Calculated properties

[B2GP-PLYP-D3(BJ)//ωB97X-D3(BJ)] dissociative electron attachment to gas-phase PO2Cl yielding O⁻ and POCl (remark: not checked against measurements): thermochemical threshold at 0 K = 3.43 eV
[PBE0-D3(BJ)//ωB97X-D3(BJ)] gas-phase NCO⁺ formation via e⁻ + Sc(NCO)3 → Sc(NCO)2 + NCO⁺ + 2e⁻ (remark: not checked against measurements): thermochemical threshold at 0 K = 16.93 eV
[B2GP-PLYP-D3(BJ)//ωB97X-D3(BJ)] gas-phase dissociative electron attachment e⁻ + SiH2(NHtBu)2 → SiH(NHtBu)2⁻ + H (remark: not checked against measurements): thermochemical threshold at 0 K = 2.97 eV
[B2GP-PLYP-D3(BJ)//ωB97X-D3(BJ)] gas-phase dissociative electron attachment e⁻ + ZnEt(OSiH3) → Zn(OSiH3) + C2H5⁻ (remark: not checked against measurements): thermochemical threshold at 0 K = 3.29 eV
[PBE0-D3(BJ)//ωB97X-D3(BJ)] gas-phase dissociative electron attachment e⁻ + NiMe2 → NiMe + CH3⁻ (remark: not checked against measurements; a ground state's spin is unsure): thermochemical threshold at 0 K = 1.93 eV
[CCSD(T)//ωB97X-D3(BJ)] the gas-phase dissociative ionization e⁻ + FeBr(CO)2 → FeBr(CO)⁺ + CO + 2 e⁻ (remark: not checked against measurements; a ground state's spin is unsure): thermochemical threshold at 0 K = 8.83 eV
[B2GP-PLYP-D3(BJ)//ωB97X-D3(BJ)] gas-phase dissociative electron attachment e⁻ + HfCl3(NEtMe) → HfCl3⁻ + NEtMe (remark: not checked against measurements): thermochemical threshold at 0 K = 3.02 eV
[PBE0-D3(BJ)//ωB97X-D3(BJ)] gas-phase dissociative ionization e⁻ + SiH(vinyl) → Si(vinyl)⁺ + H + 2 e⁻ (remark: not checked against measurements): thermochemical threshold at 0 K = 9.90 eV
[B2GP-PLYP-D3(BJ)//ωB97X-D3(BJ)] Zn⁺ + H + 2e⁻ channel of gas-phase ZnH electron ionization (remark: not checked against measurements): thermochemical threshold at 0 K = 10.10 eV
[PBE0-D3(BJ)//ωB97X-D3(BJ)] reaction SiCl2(NH2)(g) + e⁻ → SiCl2⁻(g) + NH2(g) (remark: not checked against measurements): thermochemical threshold at 0 K = 1.53 eV
[B2GP-PLYP-D3(BJ)//ωB97X-D3(BJ)] gas-phase dissociative electron attachment e⁻ + GeMeI2 → GeMeI⁻ + I (remark: not checked against measurements): thermochemical threshold at 0 K = 0.29 eV
[CCSD(T)//ωB97X-D3(BJ)] the gas-phase dissociative electron attachment e⁻ + IrO2I → IrOI + O⁻ (remark: not checked against measurements; some of this molecule's thresholds have a large triples correction; includes a large, rough spin-orbit shift; a ground state's spin is unsure): thermochemical threshold at 0 K = 3.91 eV
[ωB97M-V//ωB97X-D3(BJ)] gas-phase dissociative electron attachment e⁻ + SiMe2Et → SiMeEt + CH3⁻ (remark: not checked against measurements): thermochemical threshold at 0 K = 2.51 eV
[ωB97M-V//ωB97X-D3(BJ)] the gas-phase dissociative ionization e⁻ + SiF2(SH) → SiF(SH) + F⁺ + 2 e⁻ (remark: not checked against measurements): thermochemical threshold at 0 K = 21.89 eV
[ωB97M-V//ωB97X-D3(BJ)] the gas-phase ion-pair formation e⁻ + Si(CF3)Cl3 → SiCl3⁻ + CF3⁺ + e⁻ (remark: not checked against measurements): thermochemical threshold at 0 K = 9.60 eV
[CCSD(T)//ωB97X-D3(BJ)] dissociative electron ionisation of an isolated WHF molecule giving neutral WF, H⁺ and 2 outgoing electrons (remark: not checked against measurements): thermochemical threshold at 0 K = 16.66 eV
[r2SCAN-D4//ωB97X-D3(BJ)] the gas-phase dissociative electron attachment e⁻ + PH(iPr) → PH + iPr⁻ (remark: not checked against measurements): thermochemical threshold at 0 K = 2.87 eV
[PBE0-D3(BJ)//ωB97X-D3(BJ)] the gas-phase dissociative ionization e⁻ + Ti(C5Me5)(OMe) → Ti(OMe) + C5Me5⁺ + 2 e⁻ (remark: not checked against measurements; a ground state's spin is unsure): thermochemical threshold at 0 K = 10.95 eV
[ωB97M-V//ωB97X-D3(BJ)] the gas-phase dissociative electron attachment e⁻ + SnMe3I → SnMe3⁻ + I (remark: not checked against measurements): thermochemical threshold at 0 K = 1.43 eV
[PBE0-D3(BJ)//ωB97X-D3(BJ)] the gas-phase dissociative ionization e⁻ + TaF5(SMe2) → TaF4(SMe2)⁺ + F + 2 e⁻ (remark: not checked against measurements): thermochemical threshold at 0 K = 12.38 eV
[B2GP-PLYP-D3(BJ)//ωB97X-D3(BJ)] dissociative electron ionisation of an isolated MoCl2(NH2) molecule giving neutral MoCl(NH2), Cl⁺ and 2 outgoing electrons (remark: not checked against measurements): thermochemical threshold at 0 K = 17.12 eV
[B2GP-PLYP-D3(BJ)//ωB97X-D3(BJ)] gas-phase dissociative ionization e⁻ + Mo(EtCp) → Mo⁺ + EtCp + 2 e⁻ (remark: not checked against measurements): thermochemical threshold at 0 K = 9.38 eV
[r2SCAN-D4//ωB97X-D3(BJ)] DEA reaction of an isolated Mo(C6H6) molecule yielding Mo⁻ and neutral C6H6 (remark: not checked against measurements): thermochemical threshold at 0 K = 0.37 eV
[PBE0-D3(BJ)//ωB97X-D3(BJ)] gas-phase dissociative ionization e⁻ + MoCp2(NH2) → MoCp2 + NH2⁺ + 2 e⁻ (remark: not checked against measurements): thermochemical threshold at 0 K = 13.34 eV